PBEsol on HSE06 geometries run on baddeleyite (ZrO₂), Zr-site vanadium, charge +2, spin 1/2, about C1 symmetry, nucleus: Zr with 7 O at 2.01 to 2.32 Å, 2.15 Å from the atom with the most spin (remark: hardly checked against measurements for such a metal; a lower, rearranged state exists; the isotropic part lacks core polarization) finished: axial ⁹¹Zr hyperfine coupling b (A∥ = a + 2b) = 0.41 MHz